{"compound": "CH3CH(CH3)OH/Ru(0001) precovered with hfac at a density of 1.3 nm⁻²", "system": "1.59 nm² cell, hfac: hexafluoroacetylacetonate", "method": "r2SCAN+rVV10//rev-vdW-DF2", "remark": "the same calculation in rev-vdW-DF2 missed its lab check on clean surfaces; the clean surface's cell may differ in width", "E_ads − E_ads(clean surface), positive if weaker [eV]": -0.45}